Computed values

Within GW (G₀W₀@r2SCAN), Ca4Al6O12S (I-43m) is found to have a computed least direct gap of 6.28 eV, a quasiparticle weight at valence top of 0.79 and a quasiparticle weight at conduction bottom of 0.86. CaRu2GeC (Cmcm) was studied in r2SCAN, where its resistivity times mean free path along worst axis equals 21.9 ×10⁻¹⁶ Ω m². Within r2SCAN+rVV10, MnNbSe4 (P2/m) is found to have an elastic constant (C44) of 13.5 GPa, an elastic constant (C55) of 10.2 GPa, an elastic constant (C66) of 33.1 GPa, an elastic constant (C15) of -2.1 GPa, an elastic constant (C25) of 4.0 GPa and an elastic constant (C35) of 0.2 GPa. Within r2SCAN+U shifted to the HSE06 gap, VOF (vanadium(III) oxyfluoride) (P21) is found to have a refractive index at long wavelengths of 2.08, an electronic permittivity of 4.31, a refractive index at 589 nm of 2.29, a birefringence at long wavelengths of 0.061, a birefringence at 589 nm of 0.106 and an onset of direct absorption at 1 per μm of 2.33 eV. Within r2SCAN, La2Pd4AgSb3 (P-4m2) is found to have a reflectance (450 nm) of 41 %, a reflectance (550 nm) of 45 %, a reflectance (633 nm) of 44 % and a reflectance (650 nm) of 44 %. MnTe6O13 (R-3) was studied in r2SCAN+U, where its electrons per atom (filled shells, Mn 3d) equals 5.1, its band centre from the valence band top (filled shells, Mn 3d) equals -1.91 eV, its electrons per atom (filled shells, Te 5s) equals 1.4, its band centre from the valence band top (filled shells, Te 5s) equals -8.98 eV, its electrons per atom (filled shells, Te 5p) equals 1.9 and its band centre from the valence band top (filled shells, Te 5p) equals -5.12 eV. Within r2SCAN, PtAu2In4 (P-1) is found to have a width of hyperbolic range of 0.00 eV and a mean interband ε2 from 800 to 2500 nm of 40. Within r2SCAN+rVV10, C4H12N6O3 (P-1) is found to have a bulk modulus of 15 GPa. Hf3S (Cmcm) was studied in r2SCAN, where its colour CIELAB (L*) equals 79, its colour CIELAB (a*) equals -2, its colour CIELAB (b*) equals 4 and its colour CIELAB (C*) equals 5. Within r2SCAN, La2Ru2Zn (Immm) is found to have an energy of formation of -0.27 eV/atom. Ca2Mg3Pt2Ga (Cm) was studied in r2SCAN, where its mean Bader charge (Ca) equals 1.36 e, its mean Bader charge (Mg) equals 1.19 e, its mean Bader charge (Pt) equals -2.96 e and its mean Bader charge (Ga) equals -0.37 e. chalcopyrite BeSnP2 was studied in HSE06, where its computed least direct gap equals 1.76 eV, its computed band gap with spin-orbit coupling equals 1.60 eV and its computed least direct gap with spin-orbit coupling equals 1.72 eV.